DFT (PBEsol) predicts that monoclinic Ta4Ru [C2/m, monoclinic] has a density of states within about 0.4 eV of the Fermi level of 0.653 states/eV per atom.

DFT (PBEsol) gives trigonal MgCrF6 [P312, trigonal] a transverse speed of sound in a polycrystal of 3.268 km/s and an elastic Debye temperature of 480.8 K.

PET-MAD-S 1.6 (machine-learned potential) predicts that trigonal Hf2W10Mo9C21 [P3, trigonal] (intermediate defect pair) has an interaction energy of the pair (negative for attraction) of 0.318 eV.

PET-OMat-S (machine-learned potential) predicts that rhombohedral Ru3RhCo3 [R3m, rhombohedral] (remark: without LO-TO splitting) has a highest zone-center phonon frequency of 250 cm⁻¹.

DFT (PBEsol) predicts that the Ge_Al⁰ defect in trigonal EuAl2Ge2 [P-3m1, trigonal] (30-atom simulation cell) has a density of states within about 0.4 eV of the Fermi level of 1.362 states/eV per atom, a spin polarisation near the Fermi level of 87.36 %, a net spin moment of the cell of 41.52 μB and a largest spin moment on one atom of 6.747 μB.

r2SCAN meta-GGA gives triclinic Ga2AlIn3N6 [P1, triclinic] a mean distance from In to its 4 nearest neighbours of 2.150 Å.

PBEsol+D3(BJ) gives the In_Sn defect (next to 5 S and 1 Te) in monoclinic Sn4S6SeTe [Cm, monoclinic] (substituted fraction x = 1/8) a net spin moment of the cell of 0.964 μB and a largest spin moment on one atom of 0.270 μB.

HSE06 hybrid DFT gives the (100) face of tetragonal BaAlSiF [P4/nmm, tetragonal] (slab thickness = 8.4 Å) a computed band gap of 0.5 eV.

r²SCAN+D4 predicts that the (110) face of cubic FrK2As [Fm-3m, cubic] (slab thickness = 5.9 Å) has an ionization potential of 1.8 eV.

DD-RSH-CAM predicts that the Sc_In defect in zinc-blende indium phosphide [F-43m, cubic] (substituted fraction x = 1/16) has a computed widest gap near the Fermi level of 1.455 eV and a computed gap between filled and empty levels of 1.455 eV. In the lab, undoped InP (cubic (-43m), F-43m) shows a band gap of 1.35 eV.

PET-OMat-S (machine-learned potential) predicts that Sr2PdAg [P21/m] has a volume of 30 Å³ per atom.

HSE06 hybrid DFT predicts that the (100) surface of Pt4Pd3 [Immm] (5.5 Å film) has a work function of 5.5 eV.

HSE06+D3 predicts that a 2D sheet of monoclinic arsenic trioxide [C2, monoclinic] (2-layer stack) has a computed smallest direct gap of 5.400 eV. Experiment gives bulk As2O3 (monoclinic, P21/c) a band gap of 4.0 eV.

HSE06 hybrid DFT gives the Va_N⁰ defect (site 2 of 4) in monoclinic ScIn6GaN8 [C2/m, monoclinic] (32-atom supercell, elemental reference states) (remark: doubtful: it includes the strain energy of another functional's geometry) a formation energy of 1.9 eV.

MACE-MPA-0 (machine-learned potential) gives a neutral H interstitial in TaVSi [P-62m] (27-atom cell, from the pure elements) a formation energy of -0.1 eV.

rMS-RPBEl gives the (10-10) face of trigonal Ca2Pd4InSn [P-3m1, trigonal] (slab thickness = 11.8 Å) a density of states within about 0.2 eV of the Fermi level of 0.513 states/eV per atom.